Computed values

When a Sr-for-Al substitution in 2H-AlN (charge +2, spin 3/2, about Cs symmetry, nucleus: Al with 4 N at 1.85 to 1.92 Å, 1.92 Å from the atom with the most spin, mean of 2 alike) is calculated with DFT-HSE06 (remark: the ground state is unsure), the ²⁷Al C_Q is 7.32 MHz, the quadrupolar asymmetry parameter η_Q is 0.49, the net spin within the atom's Voronoi cell is -0.005 electrons, the net s-electron spin within the atom's projector augmented-wave sphere is -0.003 electrons, the net p-electron spin within the atom's projector augmented-wave sphere is -0.006 electrons and the d contribution to the site's PAW-sphere spin magnetisation is 0.003 electrons.